{"formula": "CdRbF3", "sg": "Pm-3m", "xc": "r²SCAN+rVV10", "min. optical phonon freq. (Γ point) [cm^-1]": 73, "highest zone-centre phonon wavenumber with the longitudinal-optical (LO) correction [cm^-1]": 491}
{"formula": "Sr2Pr5Pt7", "sg": "Pnma", "xc": "r²SCAN+rVV10", "volume per atom [Å3/atom]": 24.7}
{"formula": "BiSb2", "sg": "P-3m1", "xc": "r²SCAN+rVV10", "ρ [g/cm^3]": 7.74, "energy relative to the most stable decomposition products [meV/atom]": 13, "cohesive energy [eV atom⁻¹]": 2.71, "N(EF) [per eV per atom]": 0.09, "experimental value": "BiSb2 (R-3m): density = 7.864 g/cm³ (282.85 K, specific gravity of Bi-Sb alloy)"}
{"formula": "NbO2F", "sg": "P-6m2", "xc": "DFT (PBEsol)", "magnetic moment [μB per atom]": 0.00}
{"formula": "Ba2Cd2SbAs2", "sg": "C2/m", "xc": "r²SCAN+rVV10", "volume per atom [Å3/atom]": 30.4}
{"formula": "half-Heusler RhThSb", "xc": "r2SCAN meta-GGA", "volume per atom [Å3/atom]": 25.1}
{"formula": "ZnSiTe3", "sg": "C222_1", "xc": "r²SCAN+rVV10", "volume per atom [Å3/atom]": 30.6}
{"formula": "ZnTiN2", "sg": "Pna21", "xc": "HSE06 hybrid DFT", "computed energy gap [eV]": 3.54}
{"formula": "AgScH", "sg": "P4/nmm", "xc": "r2SCAN meta-GGA", "volume per atom [Å3/atom]": 13.7}
{"formula": "ScTc3C", "sg": "Pm-3m", "xc": "r2SCAN meta-GGA", "width of the photon-energy range with indefinite permittivity [eV]": 0.00, "chroma in the L*a*b* color space": 9, "perceptual lightness L*": 73, "color coordinate a*": -1, "CIE 1976 colour parameter b*": -9, "minimum principal-axis plasma energy ħω_p,min [eV]": 5.39}
{"formula": "MoCaB4", "sg": "P6/mmm", "xc": "r2SCAN meta-GGA", "width of the photon-energy range with indefinite permittivity [eV]": 0.00, "chroma in the L*a*b* color space": 3, "perceptual lightness L*": 73, "color coordinate a*": 1, "CIE 1976 colour parameter b*": 3, "minimum principal-axis plasma energy ħω_p,min [eV]": 2.58}
{"formula": "Cd4B6O12S", "sg": "I-43m", "xc": "r2SCAN meta-GGA", "E_form [eV atom⁻¹]": -2.11}